Simulation summary

We ran DFT-r2SCAN on a neutral vacant selenium site (VSe) in LiCu₃TiSe₄ (space group P4̄3m) and found that its M_tot(with vacancy) − M_tot(pristine) is 0.00 μ_B.
We ran r²SCAN+rVV10 on a neutral vacant cadmium site (VCd) in CsLaCdSe₃ (space group Cmcm) and found that its M_tot(with vacancy) − M_tot(pristine) is 0.00 μ_B.
We ran DFT-r2SCAN on a neutral vacant silicon site (VSi) in LiSiBO₄ (space group Pc) and found that its M_tot(with vacancy) − M_tot(pristine) is 0.00 μ_B.
We ran r²SCAN+rVV10 on a neutral Cd vacancy in CdBeSiSe4 (space group I-4) and found that its M_tot(with vacancy) − M_tot(pristine) is 2 μ_B.
When a neutral vacant indium site (VIn) in ordered CsIn₀.₅Al₀.₅O₂ (space group I4̄) is calculated with DFT-r2SCAN, the M_tot(with vacancy) − M_tot(pristine) is 1 μ_B.
When a neutral vacant oxygen site (VO) in YCuO₃ (space group P6₃/mmc) is calculated with DFT-r2SCAN, the M_tot(with vacancy) − M_tot(pristine) is 0.00 μ_B.
When a neutral Se vacancy in Cu3MgScSe4 (space group P-43m) is calculated with DFT-r2SCAN, the M_tot(with vacancy) − M_tot(pristine) is 0.00 μ_B.
When a neutral vacant oxygen site (VO) in B-Ta₂O₅ is calculated with DFT-r2SCAN, the M_tot(with vacancy) − M_tot(pristine) is 0.00 μ_B.
When a neutral vacant oxygen site (VO) in CuCr₂O₇ (space group Cmcm) is calculated with r²SCAN+U, the M_tot(with vacancy) − M_tot(pristine) is 2 μ_B.
We ran DFT-r2SCAN on a neutral vacant oxygen site (VO) in Ge₂SiO₆ (space group C2) and found that its M_tot(with vacancy) − M_tot(pristine) is 0.00 μ_B.
When a neutral Si vacancy in Be2SiO4 (space group P21/c) is calculated with DFT-r2SCAN, the M_tot(with vacancy) − M_tot(pristine) is 0.00 μ_B.
We ran DFT-r2SCAN on a neutral vacant selenium site (VSe) in NaCuSe (space group P4/nmm) and found that its M_tot(with vacancy) − M_tot(pristine) is 0.00 μ_B.
We ran r²SCAN+U on a neutral vacant oxygen site (VO) in K2NiF4-type Sr₂FeO₄ and found that its M_tot(with vacancy) − M_tot(pristine) is 2 μ_B.
We ran DFT-r2SCAN on a neutral vacant nitrogen site (VN) in Sr₃Be₄N₄Te (space group I4/mcm) and found that its M_tot(with vacancy) − M_tot(pristine) is 0.00 μ_B.
When a neutral vacant titanium site (VTi) in L12 TiPt₃ is calculated with DFT-r2SCAN, the M_tot(with vacancy) − M_tot(pristine) is 0.00 μ_B.
When a neutral vacant oxygen site (VO) in Dion–Jacobson phase CsSr₂Nb₃O₁₀ is calculated with DFT-r2SCAN, the M_tot(with vacancy) − M_tot(pristine) is 0.04 μ_B.
When a neutral Cd vacancy in K2CdO2 (space group I4/mmm) is calculated with DFT-r2SCAN, the M_tot(with vacancy) − M_tot(pristine) is 0.00 μ_B.
We ran DFT-r2SCAN on a neutral vacant aluminum site (VAl) in Li₅AlO₄ (space group Pmmn) and found that its M_tot(with vacancy) − M_tot(pristine) is 3 μ_B.
When a neutral vacant oxygen site (VO) in ordered Ba₀.₅Sr₀.₅FeO₃ (space group P4/mmm) is calculated with r²SCAN+U, the M_tot(with vacancy) − M_tot(pristine) is 1.75 μ_B.
We ran DFT-r2SCAN on a neutral vacant oxygen site (VO) in LiBiO₃ (space group R3c) and found that its M_tot(with vacancy) − M_tot(pristine) is 0.00 μ_B.
We ran r²SCAN+U on a neutral O vacancy in rock-salt MnO (space group Fm-3m) and found that its M_tot(with vacancy) − M_tot(pristine) is 0.00 μ_B.
We ran r²SCAN+U on a neutral O vacancy in MgVO3 (space group Cmcm) and found that its M_tot(with vacancy) − M_tot(pristine) is 2 μ_B.
When a neutral vacant selenium site (Va_Se) in Tl₃VSe₄ (space group I4̄3m) is calculated with r²SCAN+rVV10, the M_tot(with vacancy) − M_tot(pristine) is 2 μ_B.
We ran DFT-r2SCAN on a neutral vacant oxygen site (VO) in BaTa₂O₃(AsO₄)₂ (space group R3̄m) and found that its M_tot(with vacancy) − M_tot(pristine) is 0.00 μ_B.